DFT results

At the PET-OMAD-S (machine-learned potential) level, CaMg2S3 (space group C2/c) shows a bulk modulus of 68 GPa.
At the PET-OMat-S (machine-learned potential) level, Sr$_{2}$NiSi$_{3}$ (space group P$\bar{6}$2m) shows a bulk modulus of 53 GPa.
According to MACE-MPA-0 (machine-learned potential), Ti$_{4}$AlC$_{2}$O (space group P$\bar{6}$m2) (keeping the Ti$_{4}$GaC$_{2}$O lattice) has a bulk modulus of 154 GPa.
According to PET-OMat-S (machine-learned potential), TaFeGa5 (space group P4/mmm) has a bulk modulus of 116 GPa.